MgHg2Se3 in Imm2 by r²SCAN+rVV10 → density 6.56 g/cm³, energy above competing phases 36 meV/atom, cohesive energy 2.52 eV/atom